Formula & Symmetry & Theory & Calculated E$_{gap}$ [eV] \\
\hline
Ag$_4$CuS$_2$ & R$\bar{3}$m & vdW-DF3-opt2 & 0.0 \\